| formula | case | functional | remark | result |
|---|---|---|---|---|
| an O vacancy with added H near the interface of orthorhombic Hf0.5Zr0.5O2(100) on amorphous SiO2 | 3.0 Å into the orthorhombic Hf0.5Zr0.5O2 from interface 1 | DFT-r2SCAN | one site in one model; the passivant doesn't stay bonded at the defect; a nearby site is lower; a lower state of another sort isn't counted; its depth differs with its charge; the same calculation in HSE06 missed its lab check | transition level above valence band of orthorhombic Hf0.5Zr0.5O2 (+3/+1) 2.12 eV |
| alpha-quartz SiO₂(0001) carrying 9.7 geminal silanols per square nanometre | band of the bend of OH bonded to Si (the lower in wavenumber of 2 such; 3 modes per cell), cell area 1.4 nm² | DFT-PBEsol | not checked against measurements; rough, from few k-points | infrared intensity (per cell, summed over both in-plane directions) 530 km/mol |